1. reactant complex of the gas-phase ligand exchange Ni(acac)2 + BH3 → NiH(acac) + BH2OC(CH3)(CHC(CH3)(O)), triplet; acac: acetylacetonate: PBE0-D3(BJ)//ωB97X-D3(BJ) (remark: not checked against measurements; a ground state's spin is unsure) H − H(separated reactants) at 298 K -103.9 kJ/mol